Simulation summary

At the r2SCAN+rVV10 level, InCu₂BSe₄ [I4̄] shows a shear modulus of 32 GPa and a Young's modulus of 85 GPa.
According to r2SCAN meta-GGA, GaAu₈K₄ [C2/m] has a K0 of 56 GPa.
At the r2SCAN+U ΔSCF, scaled to measurement level, orthorhombic perovskite lanthanum yttrium oxide shows an estimated position of the lowest-energy 4f–5d absorption of trivalent cerium of 3.80 eV.
At the r2SCAN meta-GGA level, LaPdCu [P-62m] shows an E_form of -0.53 eV atom⁻¹.
According to r2SCAN meta-GGA, GaCo₂Hf₂ [Immm] has a K0 of 156 GPa.
At the r2SCAN+rVV10 level, Ca4Bi2O [I4/mmm] shows an elongation of the Wulff shape of 1, a flatness of the Wulff construction of 1.51, a fraction of the Wulff shape covered by the predominant {hkl} family of 40 %, an area-averaged γ of the equilibrium crystal shape (ECS) of 0.753 J m-2, a formation energy of a 5 nm nanoparticle of -1.591 eV atom⁻¹ and a Wulff shape sphericity Ψ of 0.89.
According to r2SCAN meta-GGA, the Al₅Co₆Fe (010) surface [Cmmm] has an electron work function of 4.80 eV.
At the RPBE level, the stannite copper zinc germanium selenide (001) surface (remark: relaxed again to a volume 9% larger than its try's) shows a DFT-RPBE OH adsorption energy of 1.25 eV, a DFT-RPBE OOH adsorption energy of 4.32 eV and an E_ads(OH) − E_ads(OOH) (RPBE) of -3.063 eV.
At the r2SCAN+rVV10 level, Bi₃SbS₆ [P2₁/m] shows an E_form of -0.39 eV atom⁻¹.
At the r2SCAN meta-GGA level, In₃Zr [I4/mmm] shows a net magnetic moment μ of 0.00 μB per atom.
At the r2SCAN meta-GGA level, Ir₂BiO₆ [P3̄1m] shows a maximum local moment m_max of 0.55 μB, a net magnetization of 0.00 T and an energetic preference for ferromagnetism over the lowest-lying alternative ordering of -24 meV per magnetic atom.
According to r2SCAN meta-GGA, the CuV₂ (013) surface [Immm] has an electron work function of 4.63 eV.
According to r2SCAN meta-GGA, B20 iron monosilicide (remark: the magnetic order is undecided) has a maximum local moment m_max of 1.50 μB, a net magnetization of 0.00 T, a magnitude of the spin polarization at the Fermi level of 0.00 % and an energetic preference for ferromagnetism over the lowest-lying alternative ordering of -3 meV per magnetic atom. As measured, FeSi (phase not stated) has a saturation moment per atom of 0.1 μB (5 K, disordered alloy, per Fe atom, magnetisation measurements).
According to SCAN, ordered Hf₀.₅Zr₀.₅O₂ [P2₁/c] has a density ρ of 7.31 g/cm3.
At the r2SCAN+rVV10 level, La2Pt7In12 [P-6] shows an E_form of -0.71 eV atom⁻¹.
According to r2SCAN meta-GGA, phosphorus in an interstitial position (Pᵢ) in Cr3Si-type Nb₃Si has a change in cell volume induced by one extra phosphorus atom of 18.2 Å³ and a change in total cell magnetisation on addition of one phosphorus atom of 0.00 μB.
At the DFT (PBEsol) level, 6H-AlCaSi shows a shear modulus of 43 GPa and a Young's modulus of 104 GPa.
At the the study of a defect (r2SCAN, against HSE06's band edges) level, P on O's site in Zn2WO4 [C2/c] shows a ΔEf of the defect at midgap under optimal growth conditions for its formation of 2.31 eV and a ΔHf of the defect at EF = E_VBM + Eg/2 on its energetically preferred site, in its most favorable growth limit of 2.31 eV.
According to r2SCAN+rVV10, BiAg₃Se₄ [Cm] has an atomic volume of 23.6 Å3/atom.
At the the study of a defect in HSE06 (with r2SCAN's lattice and size correction) level, a tin-on-yttrium substitution (Sn(Y)) in Y₂Ba₂O₅ [C2/m] shows a donor ionisation energy EC − ED calculated with HSE06 of 1.18 eV, an acceptor transition level of the defect above the valence band maximum (HSE06) of 3.18 eV and a HSE06 depth of the defect's deepest level from the nearer band edge of 1.18 eV.
At the r2SCAN+rVV10 level, Zn₃Ti₃N [Fd3̄m] shows an atomic volume of 13.1 Å3/atom.
According to r2SCAN meta-GGA, the CaBa₄LiSi₈B₄O₂₈ (101̄) surface [Cm] has an E_surf of 0.92 J m-2.
According to r2SCANh, Ga₇Cu₈SiO₁₆ [C2/m] has an E_form of -1.54 eV atom⁻¹.
At the r2SCAN meta-GGA level, calcium dialuminate (CaAl₄O₇) [C2/c] (remark: with most of the surface rearranged) shows an elongation of the Wulff shape of 1.17, a flatness of the Wulff construction of 1.49, a fraction of the Wulff shape covered by the predominant {hkl} family of 29 %, an area-averaged γ of the equilibrium crystal shape (ECS) of 1.31 J m-2, a formation energy of a 5 nm nanoparticle of -3.181 eV atom⁻¹ and a Wulff shape sphericity Ψ of 0.903.
According to B3LYP, V₇TiY₈O₃₂ [I4̄] (remark: the magnetic order is undecided) has a maximum local moment m_max of 0.19 μB and a net magnetization of 0.02 T.
At the r2SCAN+U, at the ground state's structure level, calcium sulfosilicate (Ca₅Si₂O₈(SO₄)) [Pnma] shows an estimated energy separation from the Ce³⁺ 5d state to the conduction band minimum of 0.80 eV.
At the r2SCAN+rVV10 level, holmium tritelluride (HoTe₃) [Cmcm] shows a K0 of 47 GPa.
According to r2SCAN meta-GGA, Fe5Ni2ZnSb16 [P2/m] has a maximum local moment m_max of 2.10 μB, a net magnetization of 0.00 T, a magnitude of the spin polarization at the Fermi level of 0.00 % and an energetic preference for ferromagnetism over the lowest-lying alternative ordering of -25 meV per magnetic atom.
At the RPBE level, the (110) surface of BaNi2Cu3 [Cmcm] (remark: relaxed again to a volume 8% larger than its try's) shows a RPBE ΔE_ads(*H) of -0.53 eV.
At the r2SCAN meta-GGA level, a (010) slab of scandium monogermanide (ScGe) [Cmcm] shows an electron work function of 2.78 eV.
At the r2SCAN+rVV10 level, MoSb₃C₈N₈H₂₀F₂₄ [P1] shows a density ρ of 2.82 g/cm3, a decomposition energy ΔEd (compound minus competing phases) of 145 meV/atom and an E_coh of 4.14 eV atom⁻¹.
At the HSE06, as a correction to r2SCAN+rVV10 level, the beta-zinc diphosphide (100) surface [P2₁/c] shows a HSE06 ionization potential of 4.73 eV and an EA (HSE06, most stable surface) of 3.28 eV.